rhombohedral ordered In<sub>0.5</sub>Ga<sub>0.5</sub>AlO<sub>3</sub> [R3, #146]
functional: MACE-MPA-0 (machine-learned potential)
incompressibility: 195 GPa

cubic LaB<sub>6</sub> (lanthanum hexaboride) [Pm-3m, #221]
functional: LDA
incompressibility: 188 GPa
experiment: bulk modulus = 163.2 GPa (single crystal, 300 K, derived from measured elastic constants, sound velocity)

hexagonal ordered W<sub>0.5</sub>Mo<sub>0.5</sub>Se<sub>2</sub> [P-6m2, #187]
functional: LDA
incompressibility: 55 GPa

hexagonal ordered W<sub>0.75</sub>Mo<sub>0.25</sub>S<sub>2</sub> [P-6m2, #187]
functional: rVV10
incompressibility: 59 GPa